r²SCAN run on Rh9Co2Zn (P4/mmm), neutral Rh vacancy (site 1 of 4), 48-atom cell, from the pure elements finished: ΔE_f = 1.60 eV